Computed values

gaseous SO(OH)2⁻, doublet, in loosely held pieces, anion of: sulfurous acid
functional: ωB97X-D3(BJ)
shortest sulfur–oxygen distance: 1.508 Å
shortest oxygen–hydrogen distance: 0.971 Å